Computed values

* Si, complex formed by tin on a lattice site and an interstitial carbon atom, charge +1, spin 1/2, about Cs symmetry, nucleus: Si with 4 Si at 2.33 to 2.36 Å, 3.2 Å from the atom with the most spin, mean of 2 alike: HSE06 (remark: sensitive to the k-mesh; rough, as it's sensitive to the k-mesh; the isotropic part lacks core polarization) isotropic part of the ²⁹Si hyperfine tensor -30.9 MHz, anisotropic ²⁹Si hyperfine constant b (A∥ = a + 2b) -5.21 MHz
* Hf1 O2 [Pca2_1, No. 29], interstitial ruthenium atom: DD-RSH-CAM (remark: a lower state may be missing; the carriers may be the host's own; a charge may not be stable; a further charge may be stable; this method missed its lab check) highest stable charge state 5 e
* a-Al2O3 with a surface OH coverage of 7.2 per nm², reaction [C4H12NSi]* + Mo(CO)6 → [C4H12NSi]Mo(CO)5* + CO at a full inhibitor layer of bis(dimethylamino)dimethylsilane (bound by SiMe2(NMe2)2 + H* → SiC4H12N* + C2H7N; 1.8 per nm²), 1.11 nm² cell, gas at 10 Pa: transition-state theory on r2SCAN+rVV10 (remark: not checked against measurements; an unconfirmed saddle; one patch of a glass that a learned potential made; the slab has a lower form; with estimated vibrations) log10(r_net / s⁻¹) per site at 150 °C, competing reactions neglected -17.8, log10(r_net / s⁻¹) per site at 250 °C, competing reactions neglected -14.6, log10(r_net / s⁻¹) per site at 350 °C, competing reactions neglected -12.4
* the gas-phase dissociative ionization e⁻ + PtOBr2 → PtBr2 + O⁺ + 2 e⁻: PBE0-D3(BJ)//ωB97X-D3(BJ) (remark: not checked against measurements; a ground state's spin is unsure) thermodynamic threshold energy at 0 K 16.39 eV
* bare TiN(100) surface, full inhibitor layer of pivalic acid (bound by tBuCOOH → C5H9O2* + ½ H2), 1.78 nm² cell, 3.9 molecules per nm²: r2SCAN+rVV10 (remark: its electronic state is in doubt) largest pinhole diameter after desorption of the least strongly bound molecule 2.0 Å, van der Waals surface coverage 0.96, diameter of the largest pinhole in the layer 1.2 Å, average adsorbate height above the surface (to the top atom of each molecule) 5.8 Å
* monoclinic ZrO2 [P2_1/c, No. 14], technetium substitutional on zirconium, in its lowest form at each charge: HSE06 (remark: the supercell may bias an open shell's anisotropy; not checked against measurements) formation energy change ΔE_form of the defect in charge state 0 for a -1.5% hydrostatic change in cell volume -32 meV, formation energy change ΔE_form of the defect in charge state 0 for a +1.5% hydrostatic change in cell volume 38 meV, strain-induced shift in formation energy under -2% in-plane biaxial strain on (001), charge state q = 0 -186 meV, strain-induced shift in formation energy under +2% in-plane biaxial strain on (001), charge state q = 0 161 meV, ΔEf (q = 0) at -1% strain under uniaxial stress along [100] -4 meV, ΔEf (q = 0) at +1% strain under uniaxial stress along [100] 7 meV
* perovskite CaTiO3 with 7 Ti replaced by Sn in a supercell of 8 formula units, one quasi-random cell, stress-free, space group P-1: r2SCAN+rVV10 (remark: not checked against measurements) fractional contribution of oxygen to the valence band edge 0.93, CBM O fraction 0.50, CBM Sn fraction 0.37, CBM Ca fraction 0.09
* second transition state in the aqueous cleavage of the Si-F bond of Si(OH)3-F by OH⁻, 3 further explicit waters, etchant at 1 mol/L, associative path; at this point: Si-F breaks: B3LYP-D4/C-PCM silicon–fluorine separation along the bond to the leaving group 2.147 Å, unsigned wavenumber of the imaginary mode 156 1/cm
* an isolated pair of neutral V and Pt atoms, lowest electronic state found, classical scattering by the repulsive part of the potential, by centre-of-mass energy: scalar-relativistic LDA (remark: not checked against measurements) transport cross-section σtr at E = 100 eV 4.05 Å², transport cross-section σtr at E = 300 eV 2.68 Å², transport cross-section σtr at E = 1000 eV 1.55 Å², transport cross-section σtr at E = 3000 eV 0.845 Å²
* first transition state in the aqueous cleavage of the Si-Si bond of SiH2(OH)-Si(SiH3)3 (a cluster model of silicon) by OH⁻, 3 further explicit waters, etchant at 1 mol/L, associative path; at this point: Si-O forms: B3LYP-D4/C-PCM r(Si–Si_leaving) 2.347 Å, unsigned wavenumber of the imaginary mode 37 1/cm, incipient Si–O bond length 2.920 Å, angle between the incoming and leaving groups at the reaction center 80 deg
* gas-phase reaction MoCpEt(CO)3 → MoCpH(CO)3 + C2H4: transition-state theory on r2SCAN-D4//PBE0-D3(BJ) (remark: not checked against measurements) log10(k∞/s⁻¹) at 200 °C -7.4, log10(k∞/s⁻¹) at 300 °C -3.7, log10(k∞/s⁻¹) at 400 °C -1.1
* amorphous InGaZnO4, Zn atom (bonded to 4 O at 1.91 to 2.11 Å), defect-free, quenched sample 2: LAK on r2SCAN geometries (remark: such values missed their lab check; a learned potential made the glass) ⁶⁷Zn quadrupole coupling C_Q (eQV_zz/h) -23.7 MHz
* Hf1 O4 Zr1 [Pc, No. 7], germanium substitutional on hafnium, polar orthorhombic phase, Hf and Zr in alternate (001) planes, charge -1, spin 1/2, about C1 symmetry, nucleus: Ge with 3 O at 1.85 to 1.93 Å, part of the defect and with the most spin: DD-PBE0 on HSE06 geometries (remark: this charge is never the stable one; the sign means little, as η is near 1) ⁷³Ge quadrupolar coupling constant -28.0 MHz
* (101) surface of α-cristobalite SiO2 with a single-silanol density of 4.9 nm⁻², Al atom (bonded to 3 Cl, and to O of the surface) of intact adsorbed Al2Cl6, coverage 0.61 per nm²: r2SCAN ΔSCF on r2SCAN+rVV10 geometries (remark: its lab check passed, but had no case like this; partly dissociated, with a bond stretched by over 18%; its calibration, in a metal, may not carry over; at best metastable, as a reacted form is lower) Al 2p3/2 BE (vs. E_vac of the adsorbate-free surface, one-point calibration to experiment) 81.65 eV
* rutile TiO2 with 1 Ge for Ti in 8 formula units, stress-free, space group C2/m, the ideal rutile cell's axes a ≤ b: r2SCAN+rVV10 (remark: this method missed its lab check; undoped rutile TiO2 comes out much too soft) soft-mode frequency (E ∥ a) 80 1/cm, soft phonon frequency for polarization along b 80 1/cm, c-axis soft-mode frequency 108 1/cm, soft-mode share of the a-axis lattice permittivity 0.22, soft-mode share of the b-axis lattice permittivity 0.22, relative weight of the soft mode in the phonon part of the permittivity (E ∥ c) 0.45
* amorphous In-Zn oxide (In:Zn = 1:3), O atom (bonded to 2 In and 2 Zn; 3.79 Å from the defect) at interstitial H (charge +1; as a hydroxyl; nearest metals Zn at 2.2 Å, Zn at 2.3 Å, In at 2.7 Å, In at 2.8 Å and Zn at 2.9 Å): LAK on r2SCAN geometries (remark: such values missed their lab check; a learned potential made the glass) oxygen-17 quadrupolar coupling C_Q 3.15 MHz
* an adlayer of atomic O on Si-terminated MnP-type RhSi(011) (axes b < a < c), 1.58 nm² cell: RPBE//rev-vdW-DF2 (remark: not checked against measurements; the surface itself rearranges; lies above a mixture of thinner and denser layers in rev-vdW-DF2) ΔEf per adsorbate at 5.1 nm^-2 vs. O2(g), mean -2.00 eV, ΔEf per adsorbate at 7.6 nm^-2 vs. O2(g), mean -2.16 eV
* β-Si3N4, palladium substitutional on silicon, net spin 2 μB at charge 0 and 3 μB at charge -1: HISS + one-dimensional multiphonon theory with HSE06 coupling (remark: the spin is unsure; other routes probably dominate; such values missed their lab check badly, and real capture can be far faster) direct multiphonon hole capture cross-section at 300 K, charge state -1 2.6e-17 cm²
* BN [F-43m], Ge on B's site, charge +1: HSE06 (remark: from a small supercell, whose images affect the defect strongly) Ge–N distance to the 4 nearest N neighbors 1.76 Å, Ge–N bond-stretching force constant (4 nearest N neighbours) 28.0 eV/Å²
* thermal Rh ALD (Rh(C2H4)2(acac) + SiH4) on Rh(111), doses: 10 Pa for 2 s then 100 Pa for 10 s, with 5 s purges, acac: acetylacetonate: a mean-field microkinetic model on rev-vdW-DF2 (worse than guessing on published processes) (remark: this model missed its lab check; the model has no sink for the precursor's carbon, so any that stays limits growth; saturation is unsure, as dense layers rebuild the surface; no growth of Rh, with solid Si favoured; that may be false, as this functional puts deposition too far uphill; not yet steady) net Rh loading per cycle at T = 400 °C 0.00 atoms/nm²
* gas-phase dissociation GaMe2(OSiMe3)⁺ → GaMe2 + OSiMe3⁺ (rearranged): ωB97M-V//ωB97X-D3(BJ) (remark: not checked against measurements) dissociation energy (T = 0 K) 2.09 eV
* Si(CH3)4 + SiH4 → CH3Si(CH3)2SiH3 + CH4 (silylation, gas phase): PBE0-D3(BJ)//ωB97X-D3(BJ) (remark: not checked against measurements) singlet TS enthalpy relative to isolated reactants (T = 298 K) 299.2 kJ/mol
* gaseous Sn(CH2Ph)Cl3⁻, doublet, anion of: (benzyl)trichlorotin: ωB97X-D3(BJ) maximum bond angle θ(Cl-Sn-Cl) 155 deg
* amorphous WO3 with 4.1 OH per nm² (a model of tungsten's native oxide), reaction O-H* + MoO2Br2 → O-MoOBr2(OH)*, 1.46 nm² cell, gas at 10 Pa: transition-state theory on r2SCAN+rVV10 (remark: this method missed its lab check on sticking probabilities; a lower path may exist; includes a surface proton's move; one patch of a glass that a learned potential made; the product can fall back, so it assumes a further step that takes 1 s; with estimated vibrations) log10(r_net / s⁻¹) per site at 150 °C, competing reactions neglected -5.7, log10(r_net / s⁻¹) per site at 250 °C, competing reactions neglected -7.4, log10(r_net / s⁻¹) per site at 350 °C, competing reactions neglected -8.5, log10(r_net / s⁻¹) per site at 450 °C, competing reactions neglected -9.3